Calculated properties

Within hybrid DFT (HSE06), Al on Zr's site next to F on O's site in monoclinic ZrO2 in P21/c (charge +1, spin 1/2, on the O site with 3 Zr at a mean 2.09 Å, about C1 symmetry, nucleus: O with 1 Al at 1.93 Å and 3 Zr at 2.24 to 2.77 Å, 2.38 Å from the atom with the most spin) (remark: a lower, rearranged state exists) is found to have an isotropic ¹⁷O HFCC of -34.6 MHz, a ¹⁷O dipolar hyperfine coupling T (A∥ = a_iso + 2T) of -32.7 MHz, an oxygen-17 quadrupole coupling constant (QCC) of -3.29 MHz, an asymmetry parameter η of 0.85, a Voronoi atomic spin population ρ of 0.200 electrons and an atomic s spin population ρs (PAW sphere) of 0.006 electrons. A Ru interstitial defect in α-Al₂O₃ (charge -1, spin 1/2, about C1 symmetry, nucleus: O with 3 Al at 1.83 to 1.93 Å and 1 Ru at 2.25 Å, 2.25 Å from the atom with the most spin) was studied in PBEsol on HSE06 geometries (remark: this charge is never the stable one), where its isotropic ¹⁷O HFCC equals -58.2 MHz, its ¹⁷O dipolar hyperfine coupling T (A∥ = a_iso + 2T) equals -14.6 MHz, its oxygen-17 quadrupole coupling constant (QCC) equals 1.89 MHz and its Voronoi atomic spin population ρ equals 0.088 electrons. Within hybrid DFT (HSE06), the Al-Al pair (Al_{Hf}–Al_{Hf}) in ferroelectric orthorhombic HfO₂ (charge -1, spin 1/2, about C1 symmetry, nucleus: O with 1 Al at 2.03 Å, 2 Hf at 2.05 to 2.16 Å and 1 O at 2.23 Å, 2.23 Å from the atom with the most spin) (remark: this charge is never the stable one; the electron may be partly the host's own) is found to have an isotropic ¹⁷O HFCC of -62.4 MHz, a ¹⁷O dipolar hyperfine coupling T (A∥ = a_iso + 2T) of -39.1 MHz, an oxygen-17 quadrupole coupling constant (QCC) of -2.62 MHz, an asymmetry parameter η of 0.49, a Voronoi atomic spin population ρ of 0.233 electrons and an atomic s spin population ρs (PAW sphere) of 0.009 electrons.